Computed values

* rhombohedral CeRbTeSe (space group R3m): r2SCAN+rVV10 mean Bader charge on rubidium atoms 0.78 e, mean Bader charge on cerium atoms 1.77 e, mean Bader charge on tellurium atoms -1.23 e, mean Bader charge on selenium atoms -1.32 e